Calculated properties

| formula | space group | case | theory | remark | lattice thermal conductivity at 200 K [W/(m K)] | lattice thermal conductivity at 400 K [W/(m K)] | lattice thermal conductivity at 600 K [W/(m K)] |
|---|---|---|---|---|---|---|---|
| monoclinic HfO2 | P21/c | P on O's site, threefold O site, charge -1, P relaxed off the site, no free-carrier scattering, 1e20 defects/cm³, averaged over directions | PBEsol (partly with r2SCAN force constants) + T-matrix and Boltzmann transport | the same calculation in r2SCAN missed its lab check on dopants that give free carriers; the defect's scattering is probably a little low; the host's anharmonic force constants fit less well than usual | 14.6 | 7.87 | 5.59 |
| diamond cubic silicon | Fd-3m | Sr substitutional (Sr_Si), charge state +1, 1 unpaired electron, off-center Sr, free-carrier scattering neglected, defect concentration 1×10²⁰ cm⁻³ | HSE06 (partly with r2SCAN force constants) + T-matrix and Boltzmann transport | the same calculation in r2SCAN missed its lab check on dopants that give free carriers; leaves out scattering by the defect's spin or reorientation; rough, as its spin state depends on the k-points; rough, as an atom is too loosely held to be harmonic | 62.2 | 39.2 | 30.2 |
| wurtzite gallium nitride | - | W at the Ga position (W_Ga), orientation-averaged, defect charge +1, spin moment 2 μB, concentration 1·10²⁰ cm⁻³, neglecting scattering by free electrons and holes | HSE06 (partly with r2SCAN force constants) + T-matrix and Boltzmann transport | the same calculation in r2SCAN missed its lab check on dopants that give free carriers; the defect's scattering is probably a little low; leaves out scattering by the defect's spin or reorientation; from a small supercell, whose images affect the defect strongly | 131 | 78.3 | 58.0 |
| w-aluminum nitride | - | Pd at the Al position (Pd_Al), -3 charge state, 1 × 10²⁰ defects per cm³, excluding scattering by free carriers, isotropic average | r2SCAN + T-matrix and Boltzmann transport | this method missed its lab check on dopants that give free carriers; the defect's scattering is probably a little low | 115 | 78.5 | 61.4 |
| 4H-silicon carbide | P63mc | K at the Si position (K_Si), 1×10²⁰ defects per cm³ on Si k sites of the 4H polytype, +1 charge state, 2 unpaired electrons each, excluding scattering by free carriers, orientationally averaged | r2SCAN + T-matrix and Boltzmann transport | this method missed its lab check on dopants that give free carriers; the defect's scattering is probably a little low; leaves out scattering by the defect's spin or reorientation | 255 | 122 | 85.4 |
| β-Ga2O3 | C2/m | Cd on Ga's site, octahedral Ga site, charge -1, no free-carrier scattering, 1e20 defects/cm³, averaged over directions | HSE06 (partly with r2SCAN force constants) + T-matrix and Boltzmann transport | the same calculation in r2SCAN missed its lab check on dopants that give free carriers; the defect's scattering is probably a little low | 21.1 | 10.3 | 6.94 |
| zinc-blende indium phosphide | - | interstitial Pt atom (Pt_i), uncharged defects, concentration 1×10^20 cm^-3 | r2SCAN + T-matrix and Boltzmann transport | this method missed its lab check; rough, as an atom is too loosely held to be harmonic | 13.9 | 9.53 | 7.40 |
| AlSb | F-43m | C on Al's site, charge -1, no free-carrier scattering, 1e20 defects/cm³ | PBEsol (partly with r2SCAN force constants) + T-matrix and Boltzmann transport | the same calculation in r2SCAN missed its lab check on dopants that give free carriers; the defect's scattering is probably a little low; from a small supercell, whose images affect the defect strongly | 36.1 | 19.8 | 13.3 |
| zinc-blende Ge0.5Si0.5 | F-43m | interstitial Au atom (Au_i), ordered host, 1×10²⁰ defects per cm³ in charge state +1, excluding free-carrier scattering | PBEsol (partly with r2SCAN force constants) + T-matrix and Boltzmann transport | the same calculation in r2SCAN missed its lab check on dopants that give free carriers; may not be converged in the phonon mesh; the real, disordered material conducts heat much less well; rough, as an atom is too loosely held to be harmonic | 30.3 | 20.5 | 16.3 |
| c-boron phosphide | - | interstitial W atom (W_i), uncharged defects, concentration 1×10^20 cm^-3 | r2SCAN + T-matrix and Boltzmann transport | this method missed its lab check; rough, as a distortion around the defect is nearly unstable; its structure depends on the supercell's size | 83.4 | 55.6 | 45.4 |
| corundum (aluminum oxide) | - | vanadium at the Al position, +2 charge state, 1 × 10²⁰ defects per cm³, excluding scattering by free carriers, isotropic average | r2SCAN + T-matrix and Boltzmann transport | this method missed its lab check on dopants that give free carriers; the defect's scattering is probably a little low | 56.2 | 23.4 | 15.6 |
| indium gallium zinc oxide | R3m | Sb at the Zn position (Sb_Zn), ordered model, q = +2, 1 unpaired electron(s), no phonon–free-carrier scattering, 1×10²⁰ cm⁻³ defects, direction-averaged | PBEsol (partly with r2SCAN force constants) + T-matrix and Boltzmann transport | the same calculation in r2SCAN missed its lab check on dopants that give free carriers; the defect's scattering is probably a little low; leaves out scattering by the defect's spin or reorientation; the real, disordered material conducts heat much less well | 23.2 | 11.7 | 8.02 |